Computed values

- monoclinic O₅SnW (Pm): PBE formation energy -1.72 eV atom⁻¹
- monoclinic Mo₂S₈TiW (Pm): r2SCAN+rVV10 (remark: doubtful: it includes the strain energy of another functional's geometry) formation energy -0.98 eV atom⁻¹
- Zn3Cu2O4Cl2 (I4/mmm): SevenNet-l3i5 (machine-learned potential) (remark: doubtful: it includes the strain energy of another functional's geometry) formation energy -0.64 eV atom⁻¹
- trigonal AlBIn₄N₆ (P3m1): PBE (remark: doubtful: it includes the strain energy of another functional's geometry) formation energy 0.01 eV atom⁻¹
- tetragonal GeIn₂S₂Te₂ (I4̄m2): SevenNet-0 (machine-learned potential) formation energy -0.19 eV atom⁻¹
- trigonal GeSeSn₂Te₂ (P3̄m1): TPSS (remark: doubtful: it includes the strain energy of another functional's geometry) formation energy -0.30 eV atom⁻¹
- MnP-type AsFe: PET-OMat-S (machine-learned potential) (remark: not the ground state) formation energy -0.20 eV atom⁻¹ [measured: formation enthalpy -43.51 kJ/mol (westerveldite, 298.15 K)]
- monoclinic C₂Ge₇Pb₃ (Cm): PBEsol formation energy 0.59 eV atom⁻¹